First-principles data

Q: What does harmonic transition-state theory on r2SCAN+rVV10//rev-vdW-DF2 give for surface decomposition of CH3NH2* to CH2NH2* + H* on the Al termination of RuAl(100) (remark: the same calculation in rev-vdW-DF2 missed its lab check on barriers)?
A: The 300 °C reverse rate constant per site at unit coverages, log10(k/s⁻¹) is 2.1 and the common logarithm of the reaction probability per molecule striking the surface from the gas at 300 °C is -6.5.

Task: estimate the harmonic transition-state theory on rev-vdW-DF2 result for the reaction cyclo[C(C)CCHCHCH]* → CHCHCHC(C)C* on Ni/Si-terminated NiSi(111) (remark: this method missed its lab check on barriers).
Answer: log₁₀ of the backward rate constant kb (s⁻¹) at 300 °C 7.0

Q: What does harmonic transition-state theory on optB88-vdW//rev-vdW-DF2 give for the reaction Rh(C2H4)2(acac)* + H* → Rh(C2H4)2* + Hacac* on Rh(211) (Hacac: acetylacetone (enol), acac: acetylacetonate) (remark: the same calculation in rev-vdW-DF2 missed its lab check on barriers; a pose with a barely broken bond is lower; only an estimate, as no saddle converged)?
A: The 300 °C reverse rate constant per site at unit coverages, log10(k/s⁻¹) is -7.0.

Q: What does harmonic transition-state theory on rev-vdW-DF2 give for the elementary step SiHI2* → SiI2* + H* at the Co/Si-terminated (110) surface of CoSi2 (remark: this method missed its lab check on barriers; an adsorbate has partly split)?
A: The 300 °C reverse rate constant per site at unit coverages, log10(k/s⁻¹) is 10.4.

Task: estimate the harmonic transition-state theory on RPBE//rev-vdW-DF2 result for the decomposition of adsorbed MoO(HCl)NCl3 to adsorbed MoONCl3 and HCl over the Mo/N-terminated (001) surface of β-Mo2N (remark: a lower minimum than the products' lies just after the saddle; only an estimate, as no saddle converged).
Answer: 300 °C reverse rate constant per site at unit coverages, log10(k/s⁻¹) 12.1

Q: What does harmonic transition-state theory on RPBE//rev-vdW-DF2 give for the reaction Al(CH3)Cl* → AlCl* + CH3* on Mo(110)?
A: The 300 °C reverse rate constant per site at unit coverages, log10(k/s⁻¹) is 1.7.

Task: estimate the harmonic transition-state theory on r2SCAN+rVV10//rev-vdW-DF2 result for the dissociation of adsorbed O3 into adsorbed O2 and O on Ru(0001) with 1.3 preadsorbed ethylbenzene molecules per nm² (1.59 nm² cell, PhEt: ethylbenzene) (remark: the same calculation in rev-vdW-DF2 missed its lab check on clean surfaces' barriers; an adsorbed state may be short-lived; no saddle, as the path falls straight to the products; may be too fast, as any rise to the separated fragments isn't counted; a reactant or product has no intact minimum).
Answer: 300 °C reverse rate constant per site at unit coverages, log10(k/s⁻¹) -15.2

Task: estimate the harmonic transition-state theory on r2SCAN+rVV10//rev-vdW-DF2 result for *Nb(CH3)3Cl → *Nb(CH3)2Cl + *CH3 on the Si-terminated (10-12) facet of NbSi2 (remark: the same calculation in rev-vdW-DF2 missed its lab check on barriers; the surface itself rearranges; the path may rise further; the barrier may be too low, as DFT didn't follow the whole path; only an estimate, as no saddle converged).
Answer: 300 °C reverse rate constant per site at unit coverages, log10(k/s⁻¹) -1.8